DFT results

At the HSE06 on r²SCAN geometries level, a Ga atom (bonded to 5 O; to 6 O without the defect; 2.08 Å from the defect) at an O vacancy (charge +2; the missing O was bonded to 1 In, 1 Ga and 1 Zn; nearest metals Ga at 2.1 Å, Zn at 2.1 Å, In at 2.5 Å, Ga at 3.0 Å and Zn at 3.4 Å) in amorphous InGaZnO4 (remark: such values missed their lab check; a learned potential made the glass) shows a C_Q(⁷¹Ga) of 12.8 MHz.
According to r²SCAN, a Ga atom (bonded to 4 O; 3.84 Å from the defect) at an O vacancy holding one H (charge -1; as H on metal; the missing O was bonded to 1 In and 2 Ga; nearest metals In at 1.6 Å, Ga at 1.7 Å, Ga at 2.0 Å, Zn at 3.4 Å and In at 3.8 Å) in amorphous indium gallium zinc oxide with an atomic ratio of In:Ga:Zn = 1:2:1 (remark: such values missed their lab check; a learned potential made the glass; metals trap two of the electrons, and in HSE06 such forms are almost never as stable as charge +1) has a C_Q(⁷¹Ga) of 19.0 MHz and a quadrupolar asymmetry parameter η_Q of 0.57.
At the r²SCAN level, a Ga atom (bonded to 5 O at 1.84 to 2.08 Å) (the lower in coupling of 2 such) in amorphous indium gallium zinc oxide with an atomic ratio of In:Ga:Zn = 1:3:2 (defect-free, quenched sample 3) (remark: such values missed their lab check; a learned potential made the glass; the sign means little, as η is near 1) shows a C_Q(⁷¹Ga) of -11.6 MHz and a quadrupolar asymmetry parameter η_Q of 0.93.
According to LAK on r²SCAN geometries, a Ga atom (bonded to 4 O; 3.13 Å from the defect) at an O vacancy (charge +2; the missing O was bonded to 2 In and 2 Zn; nearest metals Zn at 2.3 Å, In at 2.6 Å, Zn at 2.8 Å, In at 2.8 Å and Ga at 3.1 Å) in amorphous indium gallium zinc oxide with an atomic ratio of In:Ga:Zn = 5:1:3 (remark: such values missed their lab check; a learned potential made the glass; includes a lasting rearrangement of the glass) has a C_Q(⁷¹Ga) of 10.3 MHz.
According to LAK on r²SCAN geometries, a Ga atom (bonded to 4 O; 3.78 Å from the defect) at an O vacancy holding one H (charge -1; as H on metal; the missing O was bonded to 3 In and 1 Ga; nearest metals In at 1.7 Å, Ga at 2.2 Å, In at 2.2 Å, Ga at 2.5 Å and Ga at 3.5 Å) in amorphous ternary oxide containing indium and gallium in a mole ratio of 2 to 1 (remark: such values missed their lab check; a learned potential made the glass; metals trap two of the electrons, and in HSE06 such forms are almost never as stable as charge +1) has a C_Q(⁷¹Ga) of 17.4 MHz.
At the r²SCAN level, a Ga atom (bonded to 5 O at 1.89 to 2.04 Å) (the higher in coupling of 2 such) in amorphous Ga2O3 (defect-free, quenched sample 3) (remark: such values missed their lab check; a learned potential made the glass) shows a C_Q(⁷¹Ga) of 22.3 MHz and a quadrupolar asymmetry parameter η_Q of 0.10.
At the LAK on r²SCAN geometries level, a Ga atom (bonded to 5 O at 1.92 to 2.03 Å) in amorphous In-Ga oxide (In:Ga = 1:5) (defect-free, quenched sample 1) (remark: such values missed their lab check; a learned potential made the glass) shows a C_Q(⁷¹Ga) of 19.8 MHz.
According to HSE06 on r²SCAN geometries, a Ga atom (bonded to 4 O; 2.61 Å from the defect) at an O vacancy holding one H (charge -1; as H on metal; the missing O was bonded to 2 Ga and 1 Zn; nearest metals Ga at 1.7 Å, Ga at 1.9 Å, Zn at 2.4 Å, Ga at 2.6 Å and Ga at 3.7 Å) in amorphous indium gallium zinc oxide with an atomic ratio of In:Ga:Zn = 2:1:1 (remark: such values missed their lab check; a learned potential made the glass; the structure isn't a minimum in HSE06; metals trap two of the electrons, and in HSE06 such forms are almost never as stable as charge +1) has a C_Q(⁷¹Ga) of -17.6 MHz.